Simulation summary

compound, system, method, cell volume normalised by the number of cation sites [Å3]
"Sc,W:ZrO2, orthorhombic Pbcn, 12.5% Sc + 6.25% W on cation sites", "stress-free, one quasi-random Zr26Sc4W2O64 cell", r2SCAN+rVV10, 36.32